Task: estimate the r2SCAN+rVV10, an upper bound result for ZnTe (F-43m).
Answer: stabilisation energy of the polar phase relative to the non-polar reference 0.0 meV per atom and barrier height ΔE for switching the polarization from +P to −P 0.0 meV per atom